{"formula": "Ca2Sc3Se6", "sg": "C2/m, monoclinic", "xc": "r2SCAN", "E_form [eV/atom]": -2.1}
{"formula": "Mg5Zn4Al4", "sg": "I4/m, tetragonal", "xc": "LDA", "remark": "doubtful: it includes the strain energy of another functional's geometry", "E_form [eV/atom]": 0.0}